Computed values

formula; system; functional; remark; result
atomistic model 2 of SiO₂ on the (110) surface of silicon; "Si atom (bonded to 4 Si at 2.35 to 2.44 Å; 1.0 Å into the Si from the interface) in a stack"; HSE06 ΔSCF; "atoms' shifts narrowly missed their lab check; one small model of the interface; the frozen core made Si's shifts 12% too large in test molecules"; Si 2p core-level shift with respect to the mean binding energy in the silicon interior 0.14 eV
4H-carborundum; arsenic-vacancy pair (As_Si–V_C), 4H polytype, charge +2, spin 1/2, on the hexagonal site of C and the hexagonal site of Si, about C3v symmetry, nucleus: As with 3 C at 1.95 Å, part of the defect and with the most spin; PBEsol on HSE06 geometries; -; "CQ(⁷⁵As) -70.3 MHz; spin-up minus spin-down electron count in the atom's Voronoi cell 0.202 electrons"
InGaZnO₄ (amorphous); "O atom (bonded to 2 Ga and 2 Zn; 3.41 Å from the defect) at an O vacancy holding one H (charge +1; as H on metal; the missing O was bonded to 2 Ga and 1 Zn; nearest metals Zn at 2.2 Å, Ga at 2.2 Å, Ga at 2.4 Å, Zn at 2.8 Å and Ga at 3.2 Å)"; r2SCAN meta-GGA; "not checked against measurements; a learned potential made the glass; without the cell's charged background, about 0.2 eV higher per unit of positive charge; with the core hole its sign may differ"; "initial-state O 1s binding energy relative to the average for oxygen in the defect-free film 0.97 eV; O 1s binding energy shift in the initial-state approximation, relative to the same atom without the defect 0.27 eV"
tetragonal (P42/nmc) HfO₂ co-doped with 3.12 at.% Lu and 3.12 at.% Ta (cation basis); fully relaxed, single Hf₃₀LuTaO₆₄ SQS; DFT (PBEsol); "the same calculation in r2SCAN+rVV10 missed its lab check; the cell is held, and may deform if free; functionals disagree widely"; "εr^S (static, mean) 90.0; smallest principal component of the clamped static dielectric tensor 19.2; intermediate principal static dielectric constant (strain-clamped) 92.9; largest principal static dielectric constant at fixed strain 157.9"